Simulation summary

Tl3YPu2Se6 (thallium yttrium plutonium selenide) (space group C2/m) was studied in r²SCAN+rVV10, where its electron effective mass for density of states calculations equals 6.6 m0, its electron effective density of states (Nc) at 300 K equals 4.3e+20 per cm³, its separation between the lowest conduction band and the next one of the same spin equals 0.02 eV, its hole effective mass mp* equals 25 m0, its density of states effective mass of holes equals 9.3 m0 and its Nv at 300 K equals 7.1e+20 per cm³.

Ba6SbS2Cl3 (space group C2/m) was studied in r²SCAN+rVV10, where its ρλ product along the least favorable axis equals 37.6 ×10⁻¹⁶ Ω m².